DFT results

DFT-r2SCAN gives the C-C pair (C_O–C_O) in alpha-alumina (charge state +2) a net atomic charge from Bader analysis for one Al atom 2.9 Å from the center of the defect of 2.49 e, a net atomic charge from Bader analysis for one O atom 3.0 Å from the center of the defect of -1.68 e, a net atomic charge from Bader analysis for one O atom 3.2 Å from the center of the defect of -1.67 e, a net atomic charge from Bader analysis for one O atom 3.4 Å from the center of the defect of -1.67 e, a net atomic charge from Bader analysis for one Al atom 3.5 Å from the center of the defect of 2.50 e and a net atomic charge from Bader analysis for one O atom 3.8 Å from the center of the defect of -1.67 e.